Crystal & Symmetry & Functional & Volume per atom [Å³ per atom] \\
\hline
RuCo2Ag & P3m1 & optB86b-vdW & 13.1 \\